Q: What does DFT-PBEsol give for MnFe$_{2}$Co$_{2}$Ni$_{7}$ (P4/mmm)?
A: The unit cell dimension a is 3.476 Å and the unit cell dimension c is 10.59 Å.